Simulation summary

r2SCAN+rVV10 with HSE06 band edges predicts that a Te-on-Al antisite in chalcopyrite lithium aluminum ditelluride has a transition level ε(+3/+1) measured from the VBM of 0.04 eV, a transition level ε(+3/+1) measured down from the CBM of 3.05 eV, a transition level ε(+1/0) measured from the VBM of 1.01 eV, a transition level ε(+1/0) measured down from the CBM of 2.07 eV, a transition level ε(0/−1) measured from the VBM of 1.51 eV and a transition level ε(0/−1) measured down from the CBM of 1.57 eV.
r²SCAN gives the (102) surface of rutile-type PdF2 (P42/mnm) (ending in F over Pd) a calculated E_g(surface) of 0.48 eV.